Computed values

With SCAN, we obtain for a neutral copper interstitial defect in Pb6SnS7 [Immm] (supercell size: 28 atoms) a calculated widest DOS gap near the Fermi level EF of 0.401 eV and a calculated energy separation between the highest filled and lowest empty states of 0.000 eV. With HSE06 hybrid DFT, we obtain for an antimony-for-lead substitution in Mg2PbMnO6 [R3] (1-in-4 replacement) (remark: doubtful: the run may have ended in a false, metastable or unconverged electronic or spin state) a calculated widest DOS gap near the Fermi level EF of 1.694 eV and a maximum local spin moment of 3.301 μB. With HSE06 hybrid DFT, we obtain for MgZn6Se5Te2 [R3m] a calculated widest DOS gap near the Fermi level EF of 1.232 eV and a calculated energy separation between the highest filled and lowest empty states of 1.232 eV. Calculations on an arsenic-for-sulfur substitution (next to 3 Cd) in PbCd3S4 [Pm] (1-in-16 replacement) with r2SCAN meta-GGA yield a calculated widest DOS gap near the Fermi level EF of 0.632 eV and a calculated energy separation between the highest filled and lowest empty states of 0.373 eV. Calculations on BaHBr2 [P2/m] with DSH yield a calculated widest DOS gap near the Fermi level EF of 7.322 eV and a calculated energy separation between the highest filled and lowest empty states of 7.322 eV. With HLE16, we obtain for a neutral sulfur-on-selenium antisite in CdZn5S5Se [R3] (supercell size: 48 atoms) a calculated widest DOS gap near the Fermi level EF of 3.251 eV and a calculated energy separation between the highest filled and lowest empty states of 3.251 eV. With DD-r2SCANH, we obtain for Cs2AgAuCl2Br4 [I4/mmm] a calculated widest DOS gap near the Fermi level EF of 1.693 eV and a calculated energy separation between the highest filled and lowest empty states of 1.485 eV. Calculations on Ba3SnS4 [Pmm2] with r2SCAN meta-GGA yield a calculated widest DOS gap near the Fermi level EF of 1.093 eV and a calculated energy separation between the highest filled and lowest empty states of 1.093 eV. Measurements on undoped InGaO3 (β-Ga2O3 type, C2/m) find a band gap of 3.3 eV (approximate). Calculations on a lead-for-indium substitution in hexagonal InGaO3 (x_Pb = 16.7%) with HSE06 hybrid DFT yield a calculated widest DOS gap near the Fermi level EF of 1.602 eV and a calculated energy separation between the highest filled and lowest empty states of 0.000 eV. With HSE06 hybrid DFT, we obtain for the neutral tellurium vacancy (site 3 of 4) in MgHg4SeTe4 [Imm2] (supercell size: 30 atoms) a calculated widest DOS gap near the Fermi level EF of 0.994 eV and a calculated energy separation between the highest filled and lowest empty states of 0.994 eV. Calculations on Hf9SeS17 [R3m] with DFT-LDA yield a calculated widest DOS gap near the Fermi level EF of 0.994 eV and a calculated energy separation between the highest filled and lowest empty states of 0.994 eV. Calculations on a rhenium-for-tantalum substitution in M-type GdTaO4 [C2/c] (x_Re = 25%) with TASK yield a calculated widest DOS gap near the Fermi level EF of 2.029 eV and a calculated energy separation between the highest filled and lowest empty states of 1.138 eV.